First-principles data

When Al3Rh3NiPd2Zn3 (Imm2) is calculated with r2SCAN, the ΔEf is -0.75 eV/atom.

We ran optB86b-vdW on LaZrSi (P4/nmm) and found that its ΔEf is -0.61 eV/atom.

We ran BEEF-vdW on Sn2P2Te5 (P-3m1) and found that its ΔEf is 0.04 eV/atom.

When Mn2CoGa (F-43m) is calculated with PBEsol (remark: doubtful), the ΔEf is -0.18 eV/atom.

When Sn3SiO8 (Immm) is calculated with PBEsol+D3(BJ) (remark: doubtful: it includes the strain energy of another functional's geometry), the ΔEf is -1.91 eV/atom.

When Ag5Pt (Pmmm) is calculated with r2SCAN, the ΔEf is -0.01 eV/atom.

We ran LDA on KBiS2 (P-3m1) and found that its ΔEf is -0.89 eV/atom.

We ran SevenNet-l3i5 (machine-learned potential) on SrAg5Zn (I-4m2) and found that its ΔEf is -0.17 eV/atom.